First-principles data

Q: What does vdW-DF give for a 2D sheet of Ni<sub>2</sub>AsSe<sub>2</sub> (bilayer, 180° twist, Se on top of As)?
A: The work function is 5.30 eV.

Q: What does rVV10 give for a sheet of Mn2Ga2Se5 (two layers, parallel, Se over Ga)?
A: The work function is 4.24 eV.

Q: What does LDA give for a sheet of Co2AsTe2 (two layers, parallel, Te over Co)?
A: The work function is 4.83 eV.

Q: What does SG4 give for a sheet of HfBiTe (two layers, turned 180°, Te over Bi) (remark: doubtful)?
A: The work function is 4.52 eV.